Simulation summary

Task: estimate the PW91 result for a (010)-oriented surface of GeSe2 in Fdd2 (22.1 Å film) (remark: doubtful: it includes the strain energy of another functional's geometry).
Answer: surface energy 0.18 J/m²

Q: What does DFT (LDA) give for a (110)-oriented surface of zincblende CdO (14.2 Å film)?
A: The surface energy is 0.98 J/m².
Experiment gives CdO (Fm-3m) a mean surface energy of 0.5 J/m² (rough surface enthalpy from heat of dissolution of powder, heat of solution calorimetry).

Q: What does DFT-r2SCAN give for a (110)-oriented surface of TiGeSi in C2/c (7.6 Å film) (remark: doubtful: it includes the strain energy of another functional's geometry)?
A: The surface energy is 1.97 J/m².

Task: estimate the PET-OMat-S (machine-learned potential) result for a (11-20)-oriented surface of ZrCrCN in P3m1 (6.0 Å film).
Answer: surface energy 0.97 J/m²

Q: What does MACE-MPA-0 (machine-learned potential) give for a (11-20)-oriented surface of Co2AlSi2 in P-3m1 (5.8 Å film)?
A: The surface energy is 1.58 J/m².

Q: What does rSCAN give for the (11-20) surface of CuPt-ordered In2PAs in R3m (6.3 Å film) (remark: doubtful: it includes the strain energy of another functional's geometry)?
A: The surface energy is 0.67 J/m².

Task: estimate the SevenNet-0 (machine-learned potential) result for a (010)-oriented surface of FeCoNi in Imm2 (3.5 Å film).
Answer: surface energy 2.03 J/m²

Task: estimate the DFT-PBEsol result for a (010)-oriented surface of Ga3AlAs4 in Cm (6.1 Å film) (remark: doubtful: it includes the strain energy of another functional's geometry).
Answer: surface energy 0.67 J/m²

Q: What does DFT-r2SCAN give for the (10-10) surface of C14 Laves phase CaLi2 in P63/mmc (10.6 Å film)?
A: The surface energy is 0.53 J/m².

Task: estimate the PET-MAD-S 1.6 (machine-learned potential) result for a (11-20)-oriented surface of TaSiC2 in R3m (8.0 Å film).
Answer: surface energy 2.24 J/m²

Q: What does DFT-PBEsol give for a (0001)-oriented surface of Ni2In3 in P-3m1 (10.6 Å film)?
A: The surface energy is 1.21 J/m².

Q: What does PBE+D3(BJ) give for a (001)-oriented surface of Li2AgSn2 in I41/amd (19.8 Å film) (remark: doubtful: it includes the strain energy of another functional's geometry)?
A: The surface energy is 1.30 J/m².

Task: estimate the DFT-PBEsol result for a (010)-oriented surface of Zr2NbN3 in Immm (9.1 Å film) (remark: doubtful: it includes the strain energy of another functional's geometry).
Answer: surface energy 1.65 J/m²

Task: estimate the PET-OMAD-S (machine-learned potential) result for the (11-20) surface of PbSnSSe in P3m1 (6.2 Å film).
Answer: surface energy 0.44 J/m²

Task: estimate the DFT-PBEsol result for a (001)-oriented surface of Rh3Te4 in C2/m (17.8 Å film).
Answer: surface energy 1.17 J/m²

Task: estimate the PBEsol+D3 result for the (11-20) surface of MgCd2S2Se in P3m1 (8.4 Å film) (remark: doubtful: it includes the strain energy of another functional's geometry).
Answer: surface energy 0.64 J/m²

Task: estimate the DFT-PBE result for the (11-20) surface of MoP in P-6m2 (8.1 Å film).
Answer: surface energy 2.40 J/m²

Task: estimate the DFT-PBEsol result for a (0001)-oriented surface of geikielite (MgTiO3) (9.2 Å film).
Answer: surface energy 1.10 J/m²

Q: What does DFT (LDA) give for a (11-20)-oriented surface of MnBi in P63/mmc (6.5 Å film) (remark: doubtful: it includes the strain energy of another functional's geometry)?
A: The surface energy is 1.05 J/m².

Task: estimate the PET-OMat-S (machine-learned potential) result for a (10-10)-oriented surface of CoCuSn2 in P-3m1 (6.9 Å film).
Answer: surface energy 0.93 J/m²

Q: What does DFT-PBEsol give for a (010)-oriented surface of ZrGe2SiO8 in Cmmm (9.6 Å film)?
A: The surface energy is 1.10 J/m².

Task: estimate the DFT-PBEsol result for the (11-20) surface of CdSnP2 in R3m (6.2 Å film).
Answer: surface energy 0.61 J/m²

Task: estimate the DFT-PBE result for a (110)-oriented surface of TiSi in Fm-3m (5.3 Å film) (remark: doubtful: it includes the strain energy of another functional's geometry).
Answer: surface energy 2.01 J/m²

Task: estimate the DFT-PBEsol result for the (100) surface of rutile CrO2 in P42/mnm (4.4 Å film).
Answer: surface energy 1.10 J/m²

Q: What does DFT-PBE give for a (110)-oriented surface of Mn in Fm-3m (5.0 Å film) (remark: doubtful)?
A: The surface energy is 3.05 J/m².

Task: estimate the PET-OMAD-S (machine-learned potential) result for a (001)-oriented surface of fcc Ru (13.1 Å film).
Answer: surface energy 3.28 J/m²

Task: estimate the DFT-PBEsol result for a (010)-oriented surface of HfZrNbN3 in Imm2 (8.9 Å film).
Answer: surface energy 1.67 J/m²

Q: What does optB88-vdW give for a (100)-oriented surface of HfZrO4 in I-4m2 (4.0 Å film) (remark: doubtful: it includes the strain energy of another functional's geometry)?
A: The surface energy is 1.09 J/m².

Q: What does DFT-PBEsol give for the (100) surface of Ni6SiSe2 in I4mm (5.3 Å film)?
A: The surface energy is 1.54 J/m².

Task: estimate the DFT-r2SCAN result for a (110)-oriented surface of VTaC2 in P4/mmm (4.4 Å film).
Answer: surface energy 1.69 J/m²

Task: estimate the DFT (LDA) result for a (11-20)-oriented surface of wurtzite AlSb in P63mc (10.9 Å film) (remark: doubtful: it includes the strain energy of another functional's geometry).
Answer: surface energy 0.66 J/m²

Q: What does rev-vdW-DF2 give for the (10-10) surface of TaNb2N3 in R32 (8.8 Å film) (remark: doubtful: it includes the strain energy of another functional's geometry)?
A: The surface energy is 3.38 J/m².